| formula | symmetry | case | theory | total energy per atom referenced to zero strain [meV atom⁻¹] | mean in-plane stress σ_∥ (positive = tensile) [GPa] |
|---|---|---|---|---|---|
| MgLaNi2P2 | P-3m1, #164 | -1% biaxial strain in the (11-20) plane | MACE-MPA-0 (machine-learned potential) | 1.741 | -1.719 |